First-principles data

- tetragonal Fe₂PtNi₃(110) surface [P4/mmm], 3.6 Å slab: PBEsol work function Φ 4.99 eV
- tetragonal SnCuO₂ [P4mm]: PBE+D3(BJ) lattice parameter along the a axis 3.847 angstrom, c 4.131 angstrom, ρ 5.818 g/cm^3, average nearest-neighbor distance 2.032 angstrom, mean interlayer d-spacing 4.131 angstrom
- orthorhombic IrSbS [Pmn2₁]: LDA lattice parameter along the a axis 3.828 angstrom, unit-cell parameter b 4.880 angstrom, c 5.993 angstrom, ρ 10.27 g/cm^3, average nearest-neighbor distance 2.432 angstrom, shortest interatomic distance d_min 2.384 angstrom; vs experiment: IrSbS (pyrite type, P213): density 10.45 g/cm³ (298 K, ordered, X-ray density)
- Pb5S4Te [I4/m], neutral Te-on-S antisite, 30-atom cell, from the pure elements: PBEsol E_f 0.53 eV